[SevenNet-0 (machine-learned potential)] TaV2S6, sheet (remark: doubtful: the cell and its end members may not have kept one structure): E_mix (reference: TaS2 and VS2 sheets of the same type) = -16.30 meV per atom